Simulation summary

Ag<sub>3</sub>AsSe<sub>3</sub> in R3c, +1.5% biaxial strain in (0001), no Poisson relaxation by DFT-r2SCAN → hole mass (harmonic mean over directions) 0.513 m_e
Sr<sub>4</sub>PbS<sub>5</sub> in I4/m by DFT-r2SCAN → hole mass (harmonic mean over directions) 0.461 m_e
MgZrO3 in P4mm by WC (remark: doubtful) → hole mass (harmonic mean over directions) 1.579 m_e
C<sub>3</sub>H<sub>7</sub>PO<sub>2</sub> in P-1, at a pressure of 4 GPa by r²SCAN+D3(BJ) → hole mass (harmonic mean over directions) 1.681 m_e
wurtzite zinc telluride in P6<sub>3</sub>mc by DFT-PBEsol → hole mass (harmonic mean over directions) 0.225 m_e; vs experiment: ZnTe (F-43m): hole mass = 0.68 m_e
C<sub>4</sub>O<sub>6</sub> in P2<sub>1</sub>/c by r²SCAN+D3(BJ) (remark: doubtful) → hole mass (harmonic mean over directions) 4.870 m_e
In<sub>2</sub>HfBr<sub>2</sub>I<sub>4</sub> in C2/m by DFT-PBEsol → hole mass (harmonic mean over directions) 0.596 m_e
LiSr<sub>2</sub>AuO<sub>4</sub> in P4/mmm by DFT (LDA) → hole mass (harmonic mean over directions) 1.191 m_e, shear modulus (Hill average) 56.64 GPa, Young's modulus (Hill average) 144.6 GPa, elastic constant C11 260.2 GPa, elastic constant C12 67.29 GPa
zinc metasilicate ilmenite, +2.4% [0001] uniaxial strain by SOGGA (remark: doubtful) → hole mass (harmonic mean over directions) 1.800 m_e
CsZn2I5 (cesium zinc iodide) in C2, #5 by DFT-HSE06 (remark: doubtful) → hole mass (harmonic mean over directions) 1.195 m_e
MgSn<sub>2</sub>PbTe<sub>4</sub> in P2/m by DFT-HSE06 (remark: doubtful: the gap is so narrow that the bands may be inverted) → hole mass (harmonic mean over directions) 0.065 m_e
Ga<sub>4</sub>TaNb<sub>3</sub>O<sub>16</sub> in C2, -2.4% [001] uniaxial strain by DFT-PBEsol (remark: doubtful) → hole mass (harmonic mean over directions) 1.616 m_e
MgHgZnSe<sub>3</sub> in P6<sub>3</sub>mc, at a pressure of 6 GPa by DFT-PBEsol → hole mass (harmonic mean over directions) 0.298 m_e
Cs2CaMn2Te4 in C2/m, +1.6% biaxial strain in the (010) plane by DFT-PBEsol (remark: doubtful) → hole mass (harmonic mean over directions) 0.530 m_e
C<sub>20</sub>F<sub>18</sub> in C2 by r²SCAN+D3(BJ) → hole mass (harmonic mean over directions) 6.014 m_e
Pb<sub>2</sub>ZnO<sub>2</sub>Cl<sub>2</sub> in C2/m, using the Sn<sub>2</sub>ZnO<sub>2</sub>Cl<sub>2</sub> cell parameters by DFT-r2SCAN → hole mass (harmonic mean over directions) 1.155 m_e
Sr2Sc2O5 in P4/mmm by MS2 (remark: doubtful) → hole mass (harmonic mean over directions) 1.162 m_e
Sr<sub>2</sub>LuIn<sub>3</sub>O<sub>8</sub> in R-3m by DFT-HSE06 (remark: doubtful) → hole mass (harmonic mean over directions) 2.506 m_e
Ca<sub>2</sub>CdPSb in Cmc2<sub>1</sub> by DFT-r2SCAN → hole mass (harmonic mean over directions) 0.460 m_e
CdZn3Se3Te in R3m, on the lattice of MgZn3Se3Te by DFT-PBEsol → hole mass (harmonic mean over directions) 0.204 m_e
Zn<sub>2</sub>LaBiO<sub>6</sub> in R-3, strained +5.4% in shear between [11-20] and [1-100] by DFT-r2SCAN (remark: doubtful) → hole mass (harmonic mean over directions) 1.552 m_e
Na<sub>2</sub>Ba<sub>2</sub>UO<sub>2</sub>S<sub>4</sub> in P-1 by r²SCAN+D3(BJ) → hole mass (harmonic mean over directions) 1.774 m_e
aluminium tetraoxycarbide in Cmc2<sub>1</sub>, +2% biaxial strain in (001), no Poisson relaxation by DFT-HSE06 (remark: doubtful) → hole mass (harmonic mean over directions) 7.497 m_e
C<sub>2</sub>H<sub>6</sub>Hg in P2<sub>1</sub>/c, strained +3.38% in shear between [001] and [010] by rVV10 (remark: doubtful) → hole mass (harmonic mean over directions) 1.817 m_e